DFT results

Q: What does TM give for Mo1 Pd4 [R-3m] (+0.75% biaxial strain parallel to (0001))?
A: The volume is 15.0 Å^3/atom.